compound  symmetry  case  method  remark  result
Li2Ni3Si4  P-3m1  -  r²SCAN, for the best-conducting or the mean polarisation  above a zero of ε1 at 2.55 eV that is too damped to count  lowest plasmon energy ħω_p (highest-conductivity or averaged polarization) 18.04 eV
MgZnGe  P4/nmm  -  r²SCAN  -  fraction of incident solar radiation absorbed by a flat surface 49 %; localised surface plasmon Q factor (−ε1/ε2) for 250 nm light 1.59; reflectivity R(λ = 250 nm) 74 %; luminous transmittance in daylight (10 nm film) 14 %; reflectance contrast between polarisations at 250 nm 2 points; plasma frequency anisotropy ωp,mid/ωp,max along the principal axes 1
Ca3Mg3PdAl2  P-62m  -  DFT-LDA  -  ρ_calc 2.82 g/cm³; total density of states (TDOS) at EF 0.68 per eV per atom
Sc3TcAl3Ge2  P-62m  -  anisotropic Eliashberg theory in PBEsol  -  critical temperature within the anisotropic Migdal–Eliashberg formalism 0.0 K
Cu2IBr  Pnma  -  r²SCAN+D4  -  V/N 24 Å^3/atom
Cs2K2Ta4S11  C2  -  r²SCAN  -  ρ_calc 4.25 g/cm³; cohesive energy per atom 4.92 eV atom⁻¹
NaZn3ScS5  R3m  -  r²SCAN  -  ρ_calc 3.54 g/cm³; formation energy ΔEcp relative to the most competing phases 32 meV per atom; cohesive energy per atom 3.79 eV atom⁻¹
Th3Pt4  R-3  -  r²SCAN  -  V/N 23 Å^3/atom
Bi2TeCl  R-3m  -  HSE  -  calculated bandgap energy 0.0 eV
SnI2Cl6  I4/m  element: Sn  r²SCAN  -  maximum isomer shift difference Δδ between ¹¹⁹Sn sites 0.00 mm/s; ΔEQ(¹¹⁹Sn) 1.59 mm/s
Li2(BH4)Br  Pna2_1  -  r²SCAN  without LO-TO splitting  ω_max(Γ) 2475 cm-1
SrN2  I4/mmm  -  rev-vdW-DF2  -  enthalpy of formation -0.7 eV atom⁻¹